Within PBE+D3(BJ), MgZnSe2 (space group No. 156) (with -0.8% equibiaxial strain applied parallel to (0001)) is found to have a theoretical widest gap near the Fermi level of 1.638 eV and a theoretical gap between filled and empty levels of 1.638 eV.